When Fe on Ga's site next to Zn on Ga's site in wurtzite GaN (P63mc) (charge -1, spin 5/2, about Cs symmetry, nucleus: Ga with 4 N at 1.94 to 1.95 Å, 3.19 Å from the atom with the most spin, mean of 2 alike, the higher in isotropic coupling's size of 2 such) is calculated with r²SCAN on HSE06 geometries (remark: the isotropic part lacks core polarization; in a test radical the isotropic part was over 25% off the all-electron value), the gallium-69 contact hyperfine constant is 7.72 MHz and the dipolar hyperfine coupling T(⁶⁹Ga) (A∥ = A_iso + 2T) is 0.94 MHz.
When the reaction O-VO(OiPr)2* + H2O → O-VO(OH)(OiPr)* + iPrOH (co-reactant's ligand exchange; following O-H* + VO(OiPr)3 → O-VO(OiPr)2* + iPrOH; the grafted V is bonded to one O of the surface) on α-cristobalite SiO2(101) with 4.9 single silanols per nm² (1.63 nm² cell) is calculated with transition-state theory on rev-vdW-DF2//r²SCAN+rVV10 (remark: r2SCAN+rVV10 missed its lab check on barriers; the products lie above the transition state; the reference surface relaxed to a lower form), the common logarithm of the rate constant in s⁻¹ for the adsorbed reactant to cross the barrier at 300 °C is 6.1 and the common logarithm of the rate constant in s⁻¹ for the adsorbed reactant to cross the barrier at 400 °C is 6.9.
We ran ωB97M-V//r²SCAN+rVV10 on the vacancy left by removing a top Al atom (originally bonded to 6 F) and 3 F on α-AlF3(01-12) at its sixfold-coordinated site (in-plane supercell area: 1.92 nm2) (remark: not checked against measurements) and found that its change in energy once the other metal atoms can change sites is -0.46 eV.
We ran RPBE//r²SCAN+rVV10 on the reaction Cd* + 2 F* + 2 Hacac(g) → Cd vacancy + Cd(acac)2(g) + 2 HF(g) at a top Cd atom (originally bonded to 7 F) on (111) CdF2 (in-plane supercell area: 1.50 nm2) (remark: r2SCAN+rVV10 missed its lab check on which materials etch) and found that its overall reaction energy, normalized per atom removed is 2.09 eV.